Calculated properties

InGaZnO4 with an amorphous structure, Zn atom (neighbours O at 2.09, 2.11, 2.11 and 2.28 Å; H at 1.61 Å; nearest metal Zn at 2.75 Å; 1.61 Å from the defect) at interstitial H (charge -1; as H on metal; nearest metals Zn at 1.6 Å, Zn at 1.8 Å, In at 2.7 Å, In at 2.7 Å and Zn at 3.2 Å)
functional: HSE06 ΔSCF on r2SCAN geometries
remark: not checked against measurements; a learned potential made the glass; usually not the lowest form at this charge; includes a lasting rearrangement of the glass; without the cell's charged background, about 0.2 eV higher per unit of positive charge
core-level Zn 2p binding-energy shift (relative to its element's mean in the defect-free film): 0.10 eV